Zn3MgSe4 in P-43m, no. 215, Na in an interstitial position, ordered phase of the alloy | DFT-HSE06 | nearest-neighbour Na–Zn distance, charge state +1 2.71 angstrom